First-principles data

Within r2SCAN ΔSCF, the sulfur-calcium pair (S_N–Ca_Ga) in wurtzite GaN (charge 0, atom: Ca with 4 N at 2.19 to 2.56 Å and 1 S at 2.53 Å, part of the defect) (remark: such values missed their lab check, which had only other elements) is found to have a Ca 2p core-level binding energy shift relative to substitutional Ca on the Ga site in charge state -1 of 0.28 eV, an initial-state contribution to the Ca 2p core-level shift relative to substitutional Ca on the Ga site in charge state -1 of 0.38 eV and a final-state screening term in ΔEB(Ca 2p) relative to Ca_Ga(q = -1) of -0.10 eV.